| crystal | space group | case | functional | result |
|---|---|---|---|---|
| Mg3Y2Mn | P4/mmm | - | PBEsol+DMFT | largest screened d-shell local moment in the paramagnetic phase 3.574 μB; instantaneous d-shell moment (maximum over sites) 3.670 μB |
| Fe3Ir4Ga | P4/mmm | - | PBEsol+DMFT | largest screened d-shell local moment in the paramagnetic phase 2.861 μB; instantaneous d-shell moment (maximum over sites) 3.018 μB |
| MoSnS4 | I-4 | - | PBEsol+DMFT | largest screened d-shell local moment in the paramagnetic phase 0.079 μB; instantaneous d-shell moment (maximum over sites) 1.740 μB |
| Pt2Co3 | R-3m | - | PBEsol+DMFT | largest screened d-shell local moment in the paramagnetic phase 1.280 μB; instantaneous d-shell moment (maximum over sites) 1.773 μB; quasiparticle mass enhancement 2.760 |
| NiIn2 | Fm-3m | - | PBEsol+DMFT | largest screened d-shell local moment in the paramagnetic phase 0.042 μB; instantaneous d-shell moment (maximum over sites) 0.942 μB; quasiparticle mass enhancement 1.139 |
| WNi | Cmcm | - | PBEsol+DMFT | largest screened d-shell local moment in the paramagnetic phase 0.067 μB; instantaneous d-shell moment (maximum over sites) 1.054 μB; quasiparticle mass enhancement 1.184 |
| D019 WCo3 | P63/mmc | -3% (0001) biaxial strain, out-of-plane dimension fixed | PBEsol+DMFT | largest screened d-shell local moment in the paramagnetic phase 0.201 μB; instantaneous d-shell moment (maximum over sites) 1.435 μB; quasiparticle mass enhancement 1.464 |
| marcasite-type iron diselenide | Pnnm | under 8 GPa pressure | PBEsol+DMFT | largest screened d-shell local moment in the paramagnetic phase 0.000 μB; instantaneous d-shell moment (maximum over sites) 1.474 μB |
| VAg4 | Fmmm | - | PBEsol+DMFT | largest screened d-shell local moment in the paramagnetic phase 2.448 μB; instantaneous d-shell moment (maximum over sites) 2.929 μB |
| Na2MoBr6 | R-3 | -3% uniaxial strain along [11-20] | PBEsol+DMFT | largest screened d-shell local moment in the paramagnetic phase 1.926 μB; instantaneous d-shell moment (maximum over sites) 2.364 μB |
| Sr2Ni2Ru2Si3Ge | C2 | under biaxial strain of +1.5% in the (001) plane | PBEsol+DMFT | largest screened d-shell local moment in the paramagnetic phase 0.064 μB; instantaneous d-shell moment (maximum over sites) 1.412 μB; quasiparticle mass enhancement 1.111 |
| PtPdGe4 | P4/mmm | - | PBEsol+DMFT | largest screened d-shell local moment in the paramagnetic phase 0.014 μB; instantaneous d-shell moment (maximum over sites) 0.789 μB; quasiparticle mass enhancement 1.004 |